GGA-PBE gives HfNbC2 (P-6m2) (fixed TaNbC2 cell) a density of states within about 0.2 eV of the Fermi energy of 0.664 states/eV per atom and a mean magnitude of the group velocity on the Fermi surface of 3.162 10⁵ m/s. PBE+U predicts that Li2CoMnO4 (I-4m2) has a magnetic moment of 0.9 Bohr magnetons per atom. r²SCAN predicts that LaAgO2 (R-3m) has an average electron effective mass of 0.77 m_0. GGA-PBEsol predicts that NbMoO5 (Amm2) has a cell volume per atom of 13 Å³/atom. GGA-PBE predicts that TiWC2 (R-3m) has a density of states within about 0.2 eV of the Fermi energy of 0.314 states/eV per atom and a mean magnitude of the group velocity on the Fermi surface of 5.968 10⁵ m/s. PET-OMat-S (machine-learned potential) gives Rb2CdHfS4 (P-6m2) (remark: without LO-TO splitting) a highest Γ-point phonon frequency of 363 cm⁻¹. Experiment gives LiBr (Fm-3m) a formation enthalpy of -350.9 kJ/mol (298 K). GGA-PBE gives rock-salt LiBr (Fm-3m) a formation energy from the elements of -1.7 eV/atom. GGA-PBE predicts that CdNiS2 (R3m) has a formation energy from the elements of -0.3 eV/atom. GGA-PBE predicts that CuGaOTe (P3m1) (pressure: 4.5 GPa) has a density of states within about 0.2 eV of the Fermi energy of 0.468 states/eV per atom and a mean magnitude of the group velocity on the Fermi surface of 4.624 10⁵ m/s. LDA (VWN) gives LaMnCo (Imma) a magnetic moment of 1.0 Bohr magnetons per atom. GFN1-xTB (tight binding) gives ordered Sn0.5Ge0.5 (P6_3/mmc) a cell volume per atom of 21 Å³/atom. GGA-PBE gives FeSb2 (Pnnm) a density of states within about 0.2 eV of the Fermi energy of 0.803 states/eV per atom, an electron spin polarization in an energy window around E_F of -65.77 % and a largest atomic spin magnetic moment of 1.046 Bohr magnetons. PBE0@PBE gives ordered Ge0.0625Si0.9375 (Amm2) a calculated E_gap of 1.7 eV. GGA-PBEsol gives ordered NiGe0.5Si0.5 (Pmc2_1) (+6.75% shear deformation between [010] and [001]) a calculated E_gap of 0.0 eV. PBE+U predicts that Cu4V3SbO8 (C2/m) has an a-axis lattice constant of 11.17 angstrom, a b of 6.460 angstrom, a unit-cell parameter c of 6.850 angstrom and a cell angle beta (conventional cell) of 123.0 degrees. rev-vdW-DF2 gives ordered Sn0.5Ge0.5S0.5Te0.5 (R3m) (+2.25% shear deformation between [1-100] and [0001]) a calculated lowest direct band-gap energy E_dir of 0.272 eV.